First-principles data

BEEF-vdW run on KAgTe (P4/nmm) finished: lowest zone-center optical phonon frequency (negative if imaginary) = 22.85 cm-1
PBEsol+D3(BJ) run on MgGa₂S₃Te (P1) (remark: doubtful: it includes the strain energy of another functional's geometry) finished: heat of formation = -0.82 eV per atom
r²SCAN run on NbCoNiAl (F4̄3m) finished: lattice parameter a = 5.962 Å, crystal density = 7.443 g cm⁻³, average nearest-neighbour interatomic distance = 2.582 Å, shortest center-to-vertex distance in the Ni coordination polyhedron = 2.582 Å, maximum first-shell bond length around nickel = 2.582 Å
r²SCAN run on Sr₂ZnCd₃Al₂Si₂ (C2) finished: average nearest-neighbor distance at the 5-coordinate Al site = 2.676 Å
HSE06 run on Pd₂Cu₂Sn (I4mm) finished: lowest zone-center optical phonon frequency (negative if imaginary) = 81.74 cm-1
LDA+SOC run on alpha-Sn, uniaxial strain ∥ [001]: +0.8% finished: N(E) within ~0.2 eV of E_F = 0.091 states/eV per atom
HSE06 run on Mo₂WAl (Fm3̄m) (remark: without LO-TO splitting) finished: highest Γ-point phonon frequency = 331 cm-1
r2SCAN+SOC run on VNb2C2 (Immm) finished: atomic volume = 12.1 Å3/atom